The Cd–Si complex (Cd_Ga–Si_Ga) in gallium mononitride (charge +1, spin 1/2, about C1 symmetry, nucleus: N with 3 Ga at 1.95 Å and 1 Cd at 2.27 Å, with the most spin) was studied in HSE, where its p contribution to the site's PAW-sphere spin magnetisation equals 0.390 electrons.
BF3 adsorbed on α-cristobalite SiO2(101) with 4.9 F per nm² (coverage 0.61 per nm², intact) was studied in rev-vdW-DF2//r2SCAN+rVV10 (remark: not checked against measurements), where its adsorption energy, defined as E(adsorbate/surface) − E(surface) − E(free adsorbate) equals -0.19 eV.
In-doped rutile TiO2 with 1 In replacing Ti and 1 interstitial Li per 16 formula units (lowest arrangement found, stress-free, space group P1, the ideal rutile cell's axes a ≤ b) was studied in r2SCAN+rVV10 (remark: not checked against measurements; the rutile cell can't hold a distortion that may lower it), where its lattice constant a equals 4.600 angstrom, its unit-cell dimension b equals 4.666 angstrom, its unit-cell edge length c equals 2.965 angstrom, its V/Z equals 31.82 Å3 and its maximum deviation of the cell angles from 90° equals 0.1 deg.
The etch step (*N)(*O)2Si(NH2) + HF(g) + HF(g) → (*N)(*O)SiF(NH2) + *OH + HF(g) (HF breaking the Si-O back bond, with a second HF as the proton's relay) on amorphous Si2N2O with 1.7 NH2, 3.4 OH and 3.4 NH per nm² (at the Si that starts bonded to O at 1.63, O at 1.64, N at 1.71 and N at 1.72 Å, whose 1.63 Å bond breaks, 1.18 nm² cell) was studied in transition-state theory on RPBE//r2SCAN+rVV10 (remark: r2SCAN+rVV10 missed its lab check on barriers; a higher saddle may lie on the way; its edge-sharing tetrahedra may be unusually reactive; one patch of a glass that a learned potential made; one site of one small amorphous model; the surface is metastable, as it has a lower form; this method's largest rise lies between other states), where its log10 of the rate constant in s⁻¹ for reaction from the adsorbed state at 25 °C equals -10.8, its log10 of the rate constant in s⁻¹ for reaction from the adsorbed state at 250 °C equals -0.8 and its log10 of the rate constant in s⁻¹ for reaction from the adsorbed state at 600 °C equals 4.6.